According to GGA-PBEsol, CuIn2 in P-3m1 (at 2 GPa) (remark: without LO-TO splitting) has an ω_max(Γ) of 190 cm^-1.
At the rVV10 level, CsCd4As3 in R-3m shows a DOS within ~0.2 eV of E_F of 0.047 states/eV per atom.
At the GGA-PBEsol level, SiH4 in Cmcm shows a ΔE_f of 0.36 eV per atom.
At the rev-vdW-DF2 level, orthorhombic ZrNbN2 (zirconium niobium nitride) in No. 38 shows a DOS within ~0.4 eV of E_F of 0.388 states/eV per atom.